First-principles data

* FeTiO3 in P-1, double counting: following, bands: pbesol, kelvin: 600: PBEsol+DMFT at 600 K, paramagnetic largest screened local moment along one axis from paramagnetic DMFT 3.80 μ_B, maximum instantaneous local moment along a single axis (DMFT) 3.86 μ_B